First-principles data

PBEsol at r2SCAN's lattice predicts that a nitrogen–tin defect pair (N_O–Sn_In) in cubic indium sesquioxide (charge state +1, C1 symmetry) has a N-Sn bond distance at the defect site of 2.117 Å.